DFT results

1. NbMo2CrN4 (space group P3m1), P3m1 ordered phase, 14% dissimilar pairs: DFT-LDA (remark: doubtful: it includes the strain energy of another functional's geometry) energy per atom referenced to the P3m1-ordered phase with 9% unlike pairs -3.572 meV/atom